{"compound": "ZrPd6Sn", "space_group": "P4/mmm, #123", "system": "119Sn Mössbauer resonance", "method": "r2SCAN", "isomer shift at Sn nuclei (CaSnO3 or SnO2 standard) [mm/s]": 1.72, "nuclear quadrupole splitting of Sn [mm/s]": -0.07, "electric field gradient (EFG) V_zz at tin nuclei [×10²¹ V/m²]": 0.88, "electric field gradient asymmetry η at the tin nucleus": 0.00}